1. elemental silicon (Si), (110) face, film thickness: 7.7 Å, termination: H: PBE film thickness t between the outermost non-hydrogen atom centers 5.761 Å, shortest distance between non-H atoms 2.356 Å